Calculated properties

SnPtSSe3 (C2/m), sheet, 1 layer | DFT (PBE) (remark: doubtful) | E_vac − E_VBM 5.34 eV
InGaPSb (R3m, rhombohedral), (11-20) slab, 4.3 Å thick | DFT (PBE) | specific surface energy 0.22 J/m²
Sn2SbCl (R-3m, rhombohedral), sulfur on the chlorine site, 1/7 substitution | DFT (LDA) | calculated HOMO-LUMO gap 0.000 eV
cubic SrTiO3 (Pm-3m) | GW (G₀W₀@PBE) | calculated band-gap energy 3.26 eV; vs measured: band gap = 3.2 eV (298 K)
spinel CdAl2S4 (Fd-3m), As substituting for S, 12.5% As | DFT (LDA) | calculated largest energy gap near the Fermi level 0.977 eV | calculated HOMO-LUMO gap 0.000 eV; vs measured: undoped CdAl2S4 (tetragonal, I-4): band gap = 4.2 eV (approximate)
KCoO2 (Cmme), neutral K interstitial, 32-atom cell | DFT (LDA) | calculated largest energy gap near the Fermi level 0.216 eV
1T-SnSSe, two-dimensional (2D) nanosheet, 3-layer slab | SCAN (remark: doubtful) | E_vac − E_VBM 6.67 eV
PtNi2 (Immm, orthorhombic), (100) slab, 5.3 Å thick | DFT (PBEsol) | average DOS within approximately ±0.2 eV of the Fermi level 1.954 states/eV per atom | degree of spin polarisation around E_F -77.70 % | maximum spin magnetic moment on a single atom 0.886 μ_B